DFT results

r2SCAN predicts that an O atom (bonded to 2 In, 1 Ga and 1 Zn; 3.48 Å from the defect) at interstitial H (charge +1; as a hydroxyl; nearest metals Zn at 2.3 Å, Zn at 2.4 Å, Zn at 2.5 Å, In at 2.5 Å and In at 2.7 Å) in am-InGaZnO4 (remark: not checked against measurements; a learned potential made the glass; without the cell's charged background, about 0.2 eV higher per unit of positive charge; with the core hole its sign may differ) has an initial-state contribution to the O 1s binding energy shift from the average over O atoms in the defect-free film of 0.35 eV and an O 1s binding energy shift in the initial-state approximation, relative to the same atom without the defect of 0.14 eV.